{"formula": "orthorhombic TiNbSi4", "sg": "F222", "xc": "AM05", "electronic DOS in a window of about ±0.4 eV centered on the Fermi energy [states/eV per atom]": 0.271}
{"formula": "TiTaCN", "sg": "R3m", "xc": "GGA-PBEsol", "electronic DOS in a window of about ±0.4 eV centered on the Fermi energy [states/eV per atom]": 0.325}
{"formula": "alpha-titanous chloride", "case": "Co substitutional on Ti, Co doping level: 12.5%", "xc": "rev-vdW-DF2", "electronic DOS in a window of about ±0.4 eV centered on the Fermi energy [states/eV per atom]": 0.642, "spin polarization ratio near the Fermi energy [%]": 47.93, "total spin moment m_s of the cell [μB]": 6.999, "maximum local spin moment [μB]": 2.053}
{"formula": "NbMoS4", "sg": "P-6m2", "case": "neutral O interstitial, under +3% of biaxial strain in the (0001) plane, 24-atom cell", "xc": "DFT-LDA", "electronic DOS in a window of about ±0.4 eV centered on the Fermi energy [states/eV per atom]": 0.304}
{"formula": "Ti2TaNbRu4", "sg": "R-3m", "case": "neutral Ru-on-Ta antisite, 32-atom cell", "xc": "r2SCAN meta-GGA", "electronic DOS in a window of about ±0.4 eV centered on the Fermi energy [states/eV per atom]": 0.720}
{"formula": "hexagonal TiCoGe", "sg": "P-62m", "xc": "r2SCAN meta-GGA", "electronic DOS in a window of about ±0.4 eV centered on the Fermi energy [states/eV per atom]": 0.653, "spin polarization ratio near the Fermi energy [%]": 0.02, "maximum local spin moment [μB]": 0.804}
{"formula": "rhombohedral ZrTiN2", "sg": "R-3m", "xc": "DFT-LDA", "electronic DOS in a window of about ±0.4 eV centered on the Fermi energy [states/eV per atom]": 0.359}
{"formula": "LaY2Se3", "sg": "Immm", "xc": "r²SCAN+rVV10", "electronic DOS in a window of about ±0.4 eV centered on the Fermi energy [states/eV per atom]": 0.500}
{"formula": "PtCuAl2", "sg": "P4/mmm", "xc": "GGA-PBEsol", "electronic DOS in a window of about ±0.4 eV centered on the Fermi energy [states/eV per atom]": 0.252, "isotropic shear modulus μ (Hill approximation) [GPa]": 49.85, "modulus of elasticity (Hill average) [GPa]": 136.1, "second-order elastic constant C11 [GPa]": 258.9, "second-order elastic constant C12 [GPa]": 86.17, "second-order elastic constant C13 [GPa]": 159.6}
{"formula": "hexagonal CrMoN2", "sg": "P63/mmc", "case": "Ti substitutional on Mo, Ti doping level: 25%", "xc": "revPBE", "electronic DOS in a window of about ±0.4 eV centered on the Fermi energy [states/eV per atom]": 0.579}
{"formula": "trigonal Ga3Al3N5P", "sg": "P3m1", "case": "neutral vacant N site (site 5 of 5), supercell size: 36 atoms", "xc": "SCAN", "electronic DOS in a window of about ±0.4 eV centered on the Fermi energy [states/eV per atom]": 0.136}
{"formula": "Hf3ZrC4", "sg": "Pmmm", "case": "V substituting for Zr, 1 in 4", "xc": "r2SCAN meta-GGA", "electronic DOS in a window of about ±0.4 eV centered on the Fermi energy [states/eV per atom]": 0.167}
{"formula": "tetragonal Ba2IrO4", "sg": "I4/mmm", "case": "neutral native O interstitial, supercell size: 35 atoms", "xc": "DFT-LDA", "electronic DOS in a window of about ±0.4 eV centered on the Fermi energy [states/eV per atom]": 0.547}
{"formula": "hexagonal close-packed titanium", "case": "Hf at a substitutional site, +1.6% biaxial strain in the (0001) plane, 1/36 doping", "xc": "GGA-PBE", "electronic DOS in a window of about ±0.4 eV centered on the Fermi energy [states/eV per atom]": 1.213}
{"formula": "trigonal TaWS4", "sg": "P-3m1", "xc": "vdW-DF-cx", "electronic DOS in a window of about ±0.4 eV centered on the Fermi energy [states/eV per atom]": 0.319}
{"formula": "orthorhombic titanium monosilicide", "sg": "Cmmm", "case": "Sc substitutional on Ti, 1/16 substitution", "xc": "GGA-PBE", "electronic DOS in a window of about ±0.4 eV centered on the Fermi energy [states/eV per atom]": 0.630}
{"formula": "orthorhombic Sn2Si", "sg": "Imma", "case": "Al substitutional on Sn (next to 4 Sn), 1/20 substitution", "xc": "MS2", "electronic DOS in a window of about ±0.4 eV centered on the Fermi energy [states/eV per atom]": 0.129}
{"formula": "tetragonal Ba2ZrNbO6", "sg": "P4/mmm", "case": "F substitutional on O (next to 2 Nb), 1/24 substitution", "xc": "r2SCAN meta-GGA", "electronic DOS in a window of about ±0.4 eV centered on the Fermi energy [states/eV per atom]": 0.231}
{"formula": "hexagonal SrCuP", "sg": "P63/mmc", "case": "Pb substitutional on Cu, 1/8 substitution", "xc": "PW91", "electronic DOS in a window of about ±0.4 eV centered on the Fermi energy [states/eV per atom]": 0.191}
{"formula": "cubic Cu3Mg3P4", "sg": "P-43m", "xc": "LAK", "electronic DOS in a window of about ±0.4 eV centered on the Fermi energy [states/eV per atom]": 0.478}
{"formula": "rhombohedral InGaPSb", "sg": "R3m", "case": "Cd substitutional on Ga, Cd doping level: 25%", "xc": "GGA-PBEsol", "electronic DOS in a window of about ±0.4 eV centered on the Fermi energy [states/eV per atom]": 0.166}
{"formula": "hexagonal MoVS4", "sg": "P-6m2", "xc": "vdW-DF2", "electronic DOS in a window of about ±0.4 eV centered on the Fermi energy [states/eV per atom]": 0.263, "spin polarization ratio near the Fermi energy [%]": -23.33, "maximum local spin moment [μB]": 0.749}
{"formula": "orthorhombic W3Ta3B2P2", "sg": "Amm2", "xc": "GGA-PBE", "electronic DOS in a window of about ±0.4 eV centered on the Fermi energy [states/eV per atom]": 0.509}
{"formula": "orthorhombic NbMo2", "sg": "Fmmm", "case": "Ta substitutional on Nb, Ta doping level: 12.5%", "xc": "GGA-PBE", "electronic DOS in a window of about ±0.4 eV centered on the Fermi energy [states/eV per atom]": 0.584}
{"formula": "cubic CuNi2O4", "sg": "Fd-3m", "xc": "revTPSS", "electronic DOS in a window of about ±0.4 eV centered on the Fermi energy [states/eV per atom]": 0.481, "spin polarization ratio near the Fermi energy [%]": 83.52, "maximum local spin moment [μB]": 0.540}
{"formula": "Cr3Si", "sg": "Pm-3n", "case": "Zn substituting for Si, 12.5% Zn", "xc": "r2SCAN meta-GGA", "electronic DOS in a window of about ±0.4 eV centered on the Fermi energy [states/eV per atom]": 0.640}
{"formula": "monoclinic Sn2Si3", "sg": "C2/m", "case": "Sb substitutional on Sn (next to 1 Si and 3 Sn), 1/12 substitution", "xc": "r2SCAN meta-GGA", "electronic DOS in a window of about ±0.4 eV centered on the Fermi energy [states/eV per atom]": 0.162}
{"formula": "cubic LiPt2", "sg": "Fd-3m", "case": "Mg substitutional on Li, 1/8 substitution", "xc": "GGA-PBE", "electronic DOS in a window of about ±0.4 eV centered on the Fermi energy [states/eV per atom]": 0.365}
{"formula": "trigonal Pt2HgSe3", "sg": "P-3m1", "case": "In substitutional on Pt (4-fold site), 1/12 substitution", "xc": "r2SCAN meta-GGA", "electronic DOS in a window of about ±0.4 eV centered on the Fermi energy [states/eV per atom]": 0.182}
{"formula": "orthorhombic TaNbAl6", "sg": "Cmmm", "case": "Hf substitutional on Nb, -0.75% biaxial strain in the (010) plane ({001} in the parent tetragonal cell), 1/4 doping", "xc": "r2SCAN meta-GGA", "electronic DOS in a window of about ±0.4 eV centered on the Fermi energy [states/eV per atom]": 0.174}
{"formula": "TaWMoN3", "sg": "P3m1", "case": "Bi substituting for Ta, 1 in 4", "xc": "r2SCAN meta-GGA", "remark": "doubtful: the cell isn't fully relaxed", "electronic DOS in a window of about ±0.4 eV centered on the Fermi energy [states/eV per atom]": 0.447}
{"formula": "hexagonal TaMoSe4", "sg": "P-6m2", "case": "neutral vacant Mo site, supercell size: 24 atoms", "xc": "PBE+D3(BJ)", "electronic DOS in a window of about ±0.4 eV centered on the Fermi energy [states/eV per atom]": 0.705}